Simulation summary

## Zn diffusion along the coincidence interface of Rh(111) with O-terminated α-quartz SiO2(0001), matched at 13:4 surface cells, rotated by 13.9°, SiO2 strained by -1.5% and -1.5%
DFT-PBEsol results
remark: the same calculation in r2SCAN missed its lab check; an idealized interface
energy of the substitutional Zn above the most stable state of Zn there: 0.00 eV
energy of the pair of substitutional Zn and a vacancy on Rh sites above the most stable state of Zn there: 0.32 eV
energy of the Zn interstitial or interstitialcy above the most stable state of Zn there: 0.59 eV